Calculated properties

| compound | symmetry | functional | remark | energy of mixing from Mn6GeGa and Fe6GeGa in the Amm2 structure [meV/atom] |
|---|---|---|---|---|
| Fe4GaGeMn2 | Amm2 | optB88-vdW | doubtful: it includes the strain energy of another functional's geometry | -3.072 |
| FeGaGeMn5 | Amm2 | r2SCAN | doubtful: it includes the strain energy of another functional's geometry | 52.48 |